## K₂CoO₂F (P3̄m1)
RPA@r²SCAN results
formation energy: -1.76 eV/atom

## HfNb₃PtIn (P1)
PET-MAD-S 1.6 (machine-learned potential) results
remark: without LO-TO splitting
highest zone-center phonon: 220 cm-1

## PdAuZn (I4mm), +2.25% biaxial strain in the (001) plane
PET-OMAD-S (machine-learned potential) results
remark: without LO-TO splitting
highest zone-center phonon: 193 cm-1

## PbHgS₂ (P3m1)
r2SCAN meta-GGA results
formation energy: -0.34 eV/atom

## BeMg₄Se₅ (I4̄)
r2SCAN meta-GGA results
density: 3.436 g/cm³
mean distance to the nearest neighbour: 2.414 Å
lattice constant a: 9.133 Å
lattice constant c: 5.808 Å
mean distance from the Mg site to its 4 nearest neighbours: 2.571 Å

## Li₂HgSnTeSe₃ (Cm)
HISS results
calculated smallest direct gap: 1.762 eV

## ZrTiWSi6 (P2)
AM05 results
formation energy: -0.61 eV/atom

## sperrylite (platinum diarsenide)
PET-OMAD-S (machine-learned potential) results
shear modulus (Hill average): 76.95 GPa
Young's modulus (Hill average): 195.7 GPa
elastic constant C11: 274.5 GPa
elastic constant C12: 76.67 GPa
elastic constant C44: 65.00 GPa
Poisson's ratio (Hill average): 0.271

## TaNbWAg3 (Pm)
r2SCAN meta-GGA results
density: 12.78 g/cm³
mean distance to the nearest neighbour: 2.686 Å
lattice constant a: 5.300 Å
lattice constant b: 2.726 Å
lattice constant c: 7.102 Å
β of the conventional cell: 98.45 °

## CrIr₃ (Pm3̄m), -0.75% isotropic strain within the (110) plane
PET-OMat-S (machine-learned potential) results
lowest optical phonon at the zone centre (negative if imaginary): 113.5 cm⁻¹

## Cd₂Hg₂Se₃Te (R3m)
SOGGA results
volume: 29.7 Å³/atom

## CaSc2TiO6 (R3)
MACE-MPA-0 (machine-learned potential) results
formation energy: -3.45 eV/atom